* a-In-Zn-O (cation ratio In:Zn = 1:2), O atom (bonded to 1 In and 3 Zn; 2.63 Å from the defect) at an O vacancy (charge 0; the missing O was bonded to 1 In and 3 Zn; nearest metals In at 1.3 Å, Zn at 1.7 Å, Zn at 2.4 Å, Zn at 2.6 Å and Zn at 3.5 Å): HSE06 on r2SCAN geometries (remark: such values missed their lab check; a learned potential made the glass) ¹⁷O NMR quadrupolar coupling parameter C_Q -0.79 MHz
* H substituting for O at the 180° domain wall on (010) in ferroelectric orthorhombic (Pca2_1) Hf₀.₅Zr₀.₅O₂, cation layers stacked alternately along c, same tetragonal pattern and aligned polar layers across the wall, defect (q = +1) at nonpolar parent site (0.25, 0.75, 0.25), O site of coordination number 3, one defect for every 53 Å² of wall: HSE06 on r2SCAN+rVV10 geometries (remark: not checked against measurements; uncorrected for its images' field, which can attract the wall) binding energy of the defect to the domain wall, positive for attraction 0.045 eV, absolute domain-to-domain energy difference of the defect 0.013 eV
* InGaZnO₄ (amorphous, low density, 4.75 g/cm³), O atom (bonded to 1 In and 2 Ga at 1.86 to 2.23 Å), defect-free, melt-quenched sample 3: HSE06 on r2SCAN geometries (remark: such values missed their lab check; a learned potential made the glass) ¹⁷O NMR quadrupolar coupling parameter C_Q 5.99 MHz
* wz-AlN:Zn,Mo with 6.25% Zn and 2.08% Mo as percentages of all cation sites, stress-free, Al₄₄Zn₃MoN₄₈ SQS supercell, one configuration: r2SCAN+rVV10 (remark: this method missed its lab check) thickness coupling coefficient kt² 6.9 %